Calculations on Cu<sub>2</sub>GeS<sub>2</sub>Te (space group #44) with HSE yield an average volume per atom of 21 Å³ per atom.